DFT results

With r2SCAN+rVV10, we obtain for PbLa2TiO6 (R-3) (remark: doubtful: it includes the strain energy of another functional's geometry) a formation energy per atom of -3.15 eV per atom. With PBE+D3(BJ), we obtain for In2SeS (R3m) a formation energy per atom of -0.53 eV per atom. With PBE+U, we obtain for Cr4Ir2O9F2 (C2/m) a formation energy per atom of -1.39 eV per atom. With DFT (PBEsol), we obtain for ScY2AlO6 (P-6m2) a formation energy per atom of -3.46 eV per atom. With RPBE, we obtain for LaScAl2O6 (P4/mmm) a formation energy per atom of -2.87 eV per atom. With DFT-LDA, we obtain for LaTiSi (I41md) a formation energy per atom of -0.27 eV per atom. With PBE+U, we obtain for Rb2Ni3HfF12 (R-3m) a formation energy per atom of -3.02 eV per atom. With DFT (PBE), we obtain for TaSiC2 (P63mc) a formation energy per atom of 0.07 eV per atom. Calculations on MgCdZn2Te4 (Pm) with PET-OMAD-S+D3(BJ) (machine-learned potential) yield a formation energy per atom of -0.39 eV per atom. Calculations on a two-dimensional (2D) nanosheet of GST124 (GeSb2Te4) with rev-vdW-DF2 yield a formation energy per atom of -0.06 eV per atom. Calculations on WMo3S8 (Imm2) with PBE+D3(BJ) yield a formation energy per atom of -0.99 eV per atom. With r2SCAN+rVV10, we obtain for zinc germanium nitride (ZnGeN2) (P-6m2) a formation energy per atom of 0.62 eV per atom. With DFT (PBEsol), we obtain for Li2CuAlN2 (Pmn2_1) (remark: doubtful: it includes the strain energy of another functional's geometry) a formation energy per atom of -0.46 eV per atom. Calculations on Cd2SSe (P4/nmm) with DFT (PBEsol) yield a formation energy per atom of -0.49 eV per atom. Calculations on W2SeTe3 (Imm2) (Imm2-type order, 36% pairs of dissimilar atoms) with r2SCAN+rVV10 (remark: doubtful: it includes the strain energy of another functional's geometry) yield a formation energy per atom of -0.19 eV per atom. Calculations on La3TiAl2O9 (P4/mmm) with DFT (PBE) yield a formation energy per atom of -3.22 eV per atom. With DFT (PBEsol), we obtain for Zr3Co3Ge2Si (P-62m) a formation energy per atom of -0.79 eV per atom. With DFT-LDA, we obtain for Ba2SiN2Cl2 (C2/m) a formation energy per atom of -1.79 eV per atom. With DFT (PBEsol), we obtain for Mg6BSi2 (P-62m) (remark: doubtful: it includes the strain energy of another functional's geometry) a formation energy per atom of 0.03 eV per atom. Calculations on Ga3N2P (P3m1) with DFT (PBEsol) yield a formation energy per atom of -0.32 eV per atom. With DFT (PBE), we obtain for GaAl3As4 (Cc) (remark: doubtful: it includes the strain energy of another functional's geometry) a formation energy per atom of -0.46 eV per atom. With r2SCAN+rVV10, we obtain for Sc3GaN4 (Pmmm) a formation energy per atom of -1.72 eV per atom. Calculations on V2Co6P3 (Pmmn) with DFT (PBE) yield a formation energy per atom of -0.53 eV per atom. With revPBE, we obtain for GeHf5N8 (Pm) (remark: doubtful: it includes the strain energy of another functional's geometry) a formation energy per atom of -1.13 eV per atom. Calculations on Ca2TiVO6 (P4/mmm) with DFT (PBE) (remark: doubtful: it includes the strain energy of another functional's geometry) yield a formation energy per atom of -2.89 eV per atom. Calculations on Ni3Pb2S2 (R-3m) with DFT-LDA yield a formation energy per atom of -0.41 eV per atom. Calculations on Re2CuAl (Pmmm) with DFT (PBEsol) yield a formation energy per atom of 0.26 eV per atom. Calculations on TiCrP (P-62m) with DFT (PBE) (remark: doubtful: it includes the strain energy of another functional's geometry) yield a formation energy per atom of -0.94 eV per atom. With vdW-DF2, we obtain for Sn3GeO4 (Cm) (remark: doubtful: it includes the strain energy of another functional's geometry) a formation energy per atom of -1.21 eV per atom. Calculations on RbCuCoF5 (Imma) with PBE+U yield a formation energy per atom of -2.37 eV per atom. Calculations on PbGe3Se4 (Pm) with optB88-vdW yield a formation energy per atom of -0.36 eV per atom. Calculations on NaMnGeO4 (Cmcm) with PBE+U yield a formation energy per atom of -2.03 eV per atom.